First-principles data

HISS run on Sr3Zn2Sn4 in C2/m, (010) surface, 9.3 Å film finished: DOS within ~0.2 eV of EF = 0.359 states/eV per atom